First-principles data

We ran HSE on the (11-20) surface of PbSn2S3 [P-3m1] (8.2 Å film) and found that its IP is 4.73 eV.
We ran HSE12 on the (010) surface of orthorhombic BaHOCl [No. 62] (11.9 Å film) and found that its IP is 6.81 eV.